Computed values

- MgRh2Ge2 (P-3m1), (11-20) surface: DFT-r2SCAN E_vac − EF 4.3 eV
- α-calcium(111) surface: r2SCAN+rVV10 E_vac − EF 3.1 eV [experimental value: Ca (Fm-3m): work function = 2.9 eV (approximate)]
- Ga₃PtNi₂(001) surface (P2₁2₁2₁), no spin: DFT-r2SCAN E_vac − EF 4.4 eV
- Li₃B₂N₂(301) surface (Immm): r2SCAN+rVV10 E_vac − EF 2.8 eV
- Co₂ZrLuSi₂(100) surface (P2₁/m), no spin: DFT-PBEsol E_vac − EF 2.6 eV
- cobalt mononitride(210) surface (P4₂/mnm): DFT-r2SCAN E_vac − EF 5.7 eV
- Al₇Ti₃(401) surface (C2/m): DFT-PBEsol E_vac − EF 4.5 eV
- VTiB₃(170) surface (Cmcm): DFT-r2SCAN E_vac − EF 4.6 eV
- Ga₆CoK(102) surface (P4/mmm): r2SCAN+rVV10 E_vac − EF 3.8 eV
- NiVB₃(116) surface (I4₁/amd), no spin: DFT-r2SCAN E_vac − EF 4.8 eV
- Zn₁₇Zr₃(110) surface (Im3̄): DFT-r2SCAN E_vac − EF 4.1 eV
- Nb₄BeS₄(110) surface (I4/mcm): DFT-r2SCAN E_vac − EF 5.5 eV
- Rh₂SrGe₂(103) surface (I4/mmm): DFT-r2SCAN E_vac − EF 3.8 eV
- Mn2Al2Si (P4/nmm), (113) surface: DFT-r2SCAN E_vac − EF 4.6 eV
- CuNiGe(0001) surface (P6₃/mmc), no spin: DFT-r2SCAN E_vac − EF 4.5 eV
- BiSr₂Li₃(101̄1) surface (R3̄m): r2SCAN+rVV10 E_vac − EF 2.6 eV
- NbSi(112) surface (Cmcm): DFT-r2SCAN E_vac − EF 4.1 eV
- Au2HfIn (Fm-3m), (211) surface: DFT-r2SCAN E_vac − EF 4.2 eV
- TiV4Ag (P4/nmm), (001) surface: DFT-r2SCAN E_vac − EF 3.9 eV
- CoAsP(100) surface (P2₁/c), no spin: DFT-r2SCAN E_vac − EF 5.1 eV
- Os₁₀Ta₃Zr₂Sc₅(110) surface (C2/m): DFT-r2SCAN E_vac − EF 3.8 eV
- A15 Mo3Ga (Pm-3n), (310) surface: DFT-r2SCAN E_vac − EF 4.4 eV
- IrBaSb₂(131) surface (Cmcm): DFT-r2SCAN E_vac − EF 3.7 eV
- Rh₂BaP₄(211) surface (I4/mmm): DFT-r2SCAN E_vac − EF 4.0 eV